1. hexagonal HfB2 (space group P6/mmm), solute Re atoms, chemical-potential range limited by precipitation of the pure elements or by vacancies forming spontaneously, without other compounds as competing phases: PBEsol on r²SCAN geometries (remark: the same calculation in r2SCAN missed its lab check; may not be converged with the cell's size; this route is in doubt) equilibrium activation energy of diffusion by Hf vacancies, from its most stable site (Hf-rich) 10.63 eV, equilibrium activation energy of diffusion by Hf vacancies, from its most stable site (B-rich) 7.40 eV